Calculations on Cr8Ru in I4/mmm, tetragonal with r²SCAN yield a mean atomic volume of 13 A^3/atom.

Calculations on MnFe6Si in Cmmm, orthorhombic with r²SCAN yield a crystallographic density Dx of 7.47 g/cm³, an energy above the convex hull of competing phases of 84 meV atom⁻¹, an E_coh per atom of 4.54 eV atom⁻¹ and a Fermi-level density of states of 0.53 per eV per atom.